- ZrTi7C4 in Pm, No. 6, neutral C vacancy (VC) (site 1 of 3), supercell size: 36 atoms, reference: pure elements: PET-MAD-S 1.6 (machine-learned potential) E_f 3.0 eV
- Sc2In3Ga3N8 in Cm, No. 8, neutral N vacancy (VN) (site 6 of 8), supercell size: 32 atoms, reference: pure elements: AM05 (remark: doubtful: it includes the strain energy of another functional's geometry) E_f 2.3 eV
- NiTa2S6, neutral S vacancy (VS) (next to 1 Ni and 2 Ta) in a sheet, supercell size: 27 atoms, reference: pure elements: PET-OMat-S (machine-learned potential) E_f 2.1 eV
- La6PtSe3S2 in P-1, No. 2, neutral Se vacancy (VSe) (site 2 of 2), supercell size: 36 atoms, reference: pure elements: DFT-HSE06 (remark: doubtful: it includes the strain energy of another functional's geometry) E_f 4.9 eV
- Y4Cu2ZnGa in R-3m, neutral Zn-on-Y antisite (next to 4 Cu, 3 Ga and 1 Zn), 32-atom cell, from the pure elements: r2SCAN+SOC (remark: doubtful: it includes the strain energy of another functional's geometry) E_f 1.1 eV
- Ba2MgP2 in Cmc21, No. 36, neutral P vacancy (VP) (8-fold site), supercell size: 30 atoms, reference: pure elements: DFT-PBEsol E_f 3.3 eV
- In5GaTeSe5, neutral In vacancy (VIn) (site 3 of 5) in a sheet, supercell size: 36 atoms, reference: pure elements: DFT-HSE06 (remark: doubtful: it includes the strain energy of another functional's geometry) E_f 3.0 eV
- Hf2ZrInC in P4/mmm, No. 123, neutral Hf vacancy (VHf), supercell size: 30 atoms, reference: pure elements: DFT-r2SCAN E_f 1.7 eV